First-principles data

tetragonal Hg2TeSe (space group P-4m2); PBE; energy of mixing from HgTe and HgSe in the F-43m structure 10.40 meV/atom
orthorhombic InGaAlSb3 (010) surface (space group Imm2), slab thickness = 8.9 Å; PBE+D3(BJ); electron affinity 3.99 eV
norsethite BaMgC2O6 (11-20) surface (space group R-3m), slab thickness = 10.2 Å; PBE; calculated smallest direct gap 3.870 eV
orthorhombic Pb3Se2Te (001) surface (space group Immm), slab thickness = 19.8 Å; PBEsol; ionization potential 4.43 eV
Hf2GeSiO8 (space group I-4), neutral Si-on-Hf antisite (site 2 of 2), 24-atom cell, from the pure elements; PBEsol (remark: doubtful: it includes the strain energy of another functional's geometry); formation energy 6.79 eV
monoclinic GaAl2B2N5 (space group Cm); SevenNet-l3i5 (machine-learned potential); bulk modulus 228 GPa
tetragonal BaNi2P2 (space group I4/mmm); LDA; density of states within about 0.2 eV of the Fermi level 0.736 states/eV per atom
graphite (C) (space group P63/mmc), neutral C vacancy (site 1 of 2), 36-atom cell, from the pure elements; LDA (remark: doubtful: it includes the strain energy of another functional's geometry); formation energy 8.22 eV
hexagonal iron monoantimonide (11-20) surface (space group P6_3/mmc), slab thickness = 8.0 Å; PBEsol; net magnetic moment 0.96 μB per atom
orthorhombic FeNiF4 (space group Cmmm), neutral H_i center, supercell size: 24 atoms; AM05; calculated widest gap near the Fermi level 0.268 eV; calculated gap between filled and empty levels 0.000 eV
monoclinic In3Ga2P4As (space group Cm); PBEsol; lattice constant a 7.040 Å; lattice constant b 4.064 Å; lattice constant c 16.79 Å
tetragonal HfTiNbN3 (110) surface (space group I4mm), slab thickness = 6.6 Å; PBEsol; surface energy 1.58 J/m²
rhombohedral InGaS2 (space group R3m), sheet, 2 layers thick; PBE+D2 (remark: doubtful); electron affinity 4.28 eV
SnC (space group P63mc), Bi substituting for Sn (site 2 of 2), 1 in 16; r²SCAN (remark: doubtful: the moment doesn't fit the electron count, so bands are partly filled on this k-mesh); net spin moment of the cell 0.667 μB; largest spin moment on one atom 0.086 μB
cubic silicon disulfide (001) surface (space group Pa-3), slab thickness = 5.7 Å; PBEsol (remark: doubtful: the cells may differ in a second way, such as a distortion that only some of them made, so their differences needn't come from the stated change); mean distance to the nearest neighbour 2.130 Å; distance between the film's outermost nuclei 4.859 Å; shortest distance between two atoms 2.127 Å
2H-gallium antimonide, Ge_Ga center, doped with 5.56% germanium; r²SCAN; lattice constant a 4.350 Å; lattice constant c 7.117 Å; mean distance from the doped site to its 4 nearest neighbours 2.705 Å; change in volume per atom 1.043 %
Pd (space group Fm-3m), (111) surface, 11.2 Å film; WC; density of states within about 0.2 eV of the Fermi level 2.228 states/eV per atom
trigonal Ag2CuIn (11-20) surface (space group P3m1), slab thickness = 4.5 Å; r²SCAN; work function 4.47 eV
lautite (CuAsS), (010) facet, slab thickness = 3.8 Å; r²SCAN; work function 5.14 eV
rhombohedral Sb3V3N8 (space group R3), Ge_N center (next to 3 V), 1 of 16 replaced; PBEsol; net spin moment of the cell 0.926 μB; largest spin moment on one atom 0.121 μB
cubic LaAu (110) surface (space group Pm-3m), slab thickness = 21.0 Å; PBE (remark: doubtful: it includes the strain energy of another functional's geometry); surface energy 0.62 J/m²
GaAl4P2Sb3 (space group R3m), (11-20) surface, 6.2 Å film; PBE+D3; electron affinity 4.81 eV
rhombohedral GaBP2 (11-20) surface (space group R3m), slab thickness = 5.2 Å; optB88-vdW (remark: doubtful: it includes the strain energy of another functional's geometry); surface energy 1.06 J/m²
hexagonal PdNi (11-20) surface (space group P-6m2), slab thickness = 5.4 Å; MEAM (force field); surface energy 1.59 J/m²
trigonal GaAlN2 (space group P3m1), B_Ga center, 1 of 9 replaced; PBE; lattice constant a 3.138 Å; lattice constant c 5.085 Å; mean distance from the doped site to its 4 nearest neighbours 1.663 Å; change in volume per atom -3.344 %
monoclinic W3Mo2 (100) surface (space group C2/m), slab thickness = 6.5 Å; PBEsol; density of states within about 0.2 eV of the Fermi level 1.026 states/eV per atom
cubic Sr2FeH6 (space group Fm-3m); HSE06; calculated band gap 3.75 eV
Sn4C3Ge (space group R3m); r²SCAN; lattice constant a 3.723 Å; lattice constant c 37.56 Å
hexagonal In3GaN4 (space group P6_3mc), neutral In_Ga center, supercell size: 32 atoms; HSE06@PBE; calculated widest gap near the Fermi level 1.171 eV; calculated gap between filled and empty levels 1.171 eV
HfZr2Ti2N5 (space group I4/mmm); PBEsol; density of states within about 0.4 eV of the Fermi level 0.400 states/eV per atom
trigonal Ga2BAs3 (11-20) surface (space group P3m1), slab thickness = 7.7 Å; r²SCAN; surface energy 0.55 J/m²
TaNbS2Te2, sheet; PBE (remark: doubtful); work function 5.08 eV